Within DFT-r2SCAN, tetragonal Pa$_{5}$Tl$_{4}$O$_{15}$ in P4/mmm is found to have a density of 8.89 g/cm^3, a ΔE vs. competing phases of 71 meV atom⁻¹, a cohesive energy (E$_{coh}$) of 6.41 eV atom⁻¹ and a DOS at the Fermi level of 0.33 per eV per atom.

K3Y3AgMgGaSe3S6 in P1 was studied in DFT-r2SCAN, where its density equals 3.62 g/cm^3, its ΔE vs. competing phases equals 27 meV atom⁻¹ and its cohesive energy (E$_{coh}$) equals 4.37 eV atom⁻¹.

orthorhombic Ba$_{3}$B$_{2}$N$_{4}$ (barium nitridoborate) in P2$_{1}$2$_{1}$2$_{1}$ was studied in DFT-r2SCAN, where its density equals 4.66 g/cm^3, its ΔE vs. competing phases equals -135 meV atom⁻¹ and its cohesive energy (E$_{coh}$) equals 5.41 eV atom⁻¹.

Within DFT-r2SCAN, orthorhombic NbTa$_{2}$C$_{3}$ in Immm is found to have a density of 12.17 g/cm^3, a ΔE vs. competing phases of 13 meV atom⁻¹, a cohesive energy (E$_{coh}$) of 8.21 eV atom⁻¹ and a DOS at the Fermi level of 0.31 per eV per atom.

orthorhombic SiSF$_{2}$ in Amm2 was studied in r²SCAN+rVV10, where its density equals 2.33 g/cm^3, its ΔE vs. competing phases equals 34 meV atom⁻¹ and its cohesive energy (E$_{coh}$) equals 4.79 eV atom⁻¹.

orthorhombic Sn$_{3}$Pt$_{2}$CoHf$_{3}$ in Imm2 was studied in DFT-r2SCAN, where its density equals 12.05 g/cm^3, its ΔE vs. competing phases equals 18 meV atom⁻¹, its cohesive energy (E$_{coh}$) equals 5.83 eV atom⁻¹ and its DOS at the Fermi level equals 0.61 per eV per atom.

Within r²SCAN+rVV10, chalcopyrite SnMgP$_{2}$ is found to have a density of 3.43 g/cm^3, a ΔE vs. competing phases of -4 meV atom⁻¹ and a cohesive energy (E$_{coh}$) of 3.50 eV atom⁻¹.

trigonal Ti$_{3}$O in P$\bar{3}$1c was studied in DFT-r2SCAN, where its density equals 4.91 g/cm^3, its ΔE vs. competing phases equals 6 meV atom⁻¹, its cohesive energy (E$_{coh}$) equals 5.75 eV atom⁻¹ and its DOS at the Fermi level equals 0.53 per eV per atom.

Measurements on BaB6 (Pm-3m) find a density of 4.32 g/cm³ (given as specific gravity). Within r²SCAN+rVV10, cubic BaB$_{6}$ (barium boride) in Pm$\bar{3}$m is found to have a density of 4.34 g/cm^3, a ΔE vs. competing phases of -515 meV atom⁻¹ and a cohesive energy (E$_{coh}$) of 6.23 eV atom⁻¹.

Within DFT-r2SCAN, hexagonal Ga$_{2}$IrLa$_{6}$ in P$\bar{6}$2m is found to have a density of 7.35 g/cm^3, a ΔE vs. competing phases of 30 meV atom⁻¹, a cohesive energy (E$_{coh}$) of 4.58 eV atom⁻¹ and a DOS at the Fermi level of 0.71 per eV per atom.

tetragonal Pt$_{4}$Rh$_{2}$OsNi$_{2}$Co in P4mm was studied in DFT-r2SCAN, where its density equals 16.53 g/cm^3, its cohesive energy (E$_{coh}$) equals 5.68 eV atom⁻¹ and its DOS at the Fermi level equals 0.853 per eV per atom.

trigonal SbAsTe$_{3}$ in P3c1 (spin polarization neglected) was studied in r²SCAN+rVV10, where its density equals 6.06 g/cm^3 and its cohesive energy (E$_{coh}$) equals 2.71 eV atom⁻¹.

Within DFT-r2SCAN, tetragonal Zr$_{2}$Si$_{2}$SeS in P4mm is found to have a density of 5.40 g/cm^3, a ΔE vs. competing phases of 10 meV atom⁻¹, a cohesive energy (E$_{coh}$) of 5.64 eV atom⁻¹ and a DOS at the Fermi level of 0.10 per eV per atom.

Within DFT-r2SCAN, trigonal CrIn$_{28}$Mg$_{3}$N$_{32}$ in P3m1 is found to have a density of 6.42 g/cm^3, a ΔE vs. competing phases of 31 meV atom⁻¹ and a cohesive energy (E$_{coh}$) of 3.74 eV atom⁻¹.

triclinic Ge$_{34}$Sb$_{5}$ in P$\bar{1}$ was studied in r²SCAN+rVV10, where its density equals 5.43 g/cm^3, its ΔE vs. competing phases equals 63 meV atom⁻¹, its cohesive energy (E$_{coh}$) equals 3.84 eV atom⁻¹ and its DOS at the Fermi level equals 0.12 per eV per atom.

Experimentally, TeSeO4 (Cc) has a density of 4.927 g/cm³ (X-ray diffraction). monoclinic TeSeO$_{4}$ in P2$_{1}$ was studied in optB88-vdW, where its density equals 5.12 g/cm^3 and its ΔE vs. competing phases equals 13 meV atom⁻¹.

Within DFT-PBEsol, rhombohedral Bi$_{2}$Pb$_{2}$Ca in R$\bar{3}$m is found to have a density of 8.65 g/cm^3, a ΔE vs. competing phases of 80 meV atom⁻¹ and a DOS at the Fermi level of 0.12 per eV per atom.

Within r²SCAN+rVV10, orthorhombic Sr$_{3}$As$_{8}$Te$_{3}$ in Pmn2$_{1}$ is found to have a density of 5.05 g/cm^3, a ΔE vs. competing phases of 32 meV atom⁻¹ and a cohesive energy (E$_{coh}$) of 3.54 eV atom⁻¹.

K8HfNb7O24 in R3m was studied in DFT-r2SCAN, where its density equals 4.82 g/cm^3, its ΔE vs. competing phases equals 14 meV atom⁻¹, its cohesive energy (E$_{coh}$) equals 5.93 eV atom⁻¹ and its DOS at the Fermi level equals 0.21 per eV per atom.

LuZr$_{19}$Sb$_{12}$N$_3$Br in P312, trigonal was studied in DFT-r2SCAN, where its density equals 7.78 g/cm^3, its cohesive energy (E$_{coh}$) equals 5.41 eV atom⁻¹ and its DOS at the Fermi level equals 0.43 per eV per atom.

tetragonal Zr$_{4}$N$_{5}$ in I4 was studied in DFT-r2SCAN, where its density equals 6.11 g/cm^3, its ΔE vs. competing phases equals 80 meV atom⁻¹, its cohesive energy (E$_{coh}$) equals 6.95 eV atom⁻¹ and its DOS at the Fermi level equals 0.21 per eV per atom.

Within DFT-r2SCAN, rhombohedral Al$_{13}$Li$_{12}$O$_{26}$ in R$\bar{3}$ is found to have a density of 3.39 g/cm^3, a cohesive energy (E$_{coh}$) of 5.66 eV atom⁻¹ and a DOS at the Fermi level of 0.222 per eV per atom.

Within DFT-r2SCAN, orthorhombic Au$_{3}$BaRb in Cmcm is found to have a density of 8.70 g/cm^3, a cohesive energy (E$_{coh}$) of 3.19 eV atom⁻¹ and a DOS at the Fermi level of 0.257 per eV per atom.

Hf2Bi in P63/mmc was studied in DFT-PBEsol, where its density equals 13.45 g/cm^3, its ΔE vs. competing phases equals 128 meV atom⁻¹ and its DOS at the Fermi level equals 0.62 per eV per atom.

Within DFT-r2SCAN, MnPd3 in P63/mmc is found to have a density of 10.37 g/cm^3, a ΔE vs. competing phases of 23 meV atom⁻¹, a cohesive energy (E$_{coh}$) of 4.22 eV atom⁻¹ and a DOS at the Fermi level of 0.81 per eV per atom.

orthorhombic SnIr$_{3}$Y$_{3}$ in Cmcm was studied in DFT-r2SCAN, where its density equals 10.55 g/cm^3, its ΔE vs. competing phases equals 39 meV atom⁻¹, its cohesive energy (E$_{coh}$) equals 6.14 eV atom⁻¹ and its DOS at the Fermi level equals 0.70 per eV per atom.

monoclinic ZnW$_{7}$ in C2/m was studied in DFT-r2SCAN, where its density equals 17.84 g/cm^3, its ΔE vs. competing phases equals 27 meV atom⁻¹, its cohesive energy (E$_{coh}$) equals 7.13 eV atom⁻¹ and its DOS at the Fermi level equals 0.35 per eV per atom.

Within r²SCAN+rVV10, tetragonal Ir$_{10}$Th$_{4}$K$_{3}$Si$_{10}$ in I4/mmm is found to have a density of 9.28 g/cm^3, a cohesive energy (E$_{coh}$) of 6.60 eV atom⁻¹ and a DOS at the Fermi level of 0.459 per eV per atom.

Within r²SCAN+rVV10, cubic Zn$_{5}$Pt$_{7}$Zr$_{4}$ in P$\bar{4}$3m is found to have a density of 13.06 g/cm^3, a ΔE vs. competing phases of 101 meV atom⁻¹, a cohesive energy (E$_{coh}$) of 5.51 eV atom⁻¹ and a DOS at the Fermi level of 0.47 per eV per atom.

rhombohedral Y$_{2}$La$_{2}$CsTe$_{5}$ in R$\bar{3}$m was studied in r²SCAN+rVV10, where its density equals 5.83 g/cm^3, its ΔE vs. competing phases equals 21 meV atom⁻¹, its cohesive energy (E$_{coh}$) equals 4.74 eV atom⁻¹ and its DOS at the Fermi level equals 0.55 per eV per atom.

Within DFT-r2SCAN, BaCaPd4Si4 in P4/mmm is found to have a density of 6.09 g/cm^3, a ΔE vs. competing phases of 48 meV atom⁻¹, a cohesive energy (E$_{coh}$) of 4.66 eV atom⁻¹ and a DOS at the Fermi level of 0.48 per eV per atom.

Within DFT-r2SCAN, hexagonal TaTi$_{3}$O$_{3}$N in P$\bar{6}$2m is found to have a density of 7.62 g/cm^3, a ΔE vs. competing phases of 57 meV atom⁻¹, a cohesive energy (E$_{coh}$) of 6.84 eV atom⁻¹ and a DOS at the Fermi level of 0.10 per eV per atom.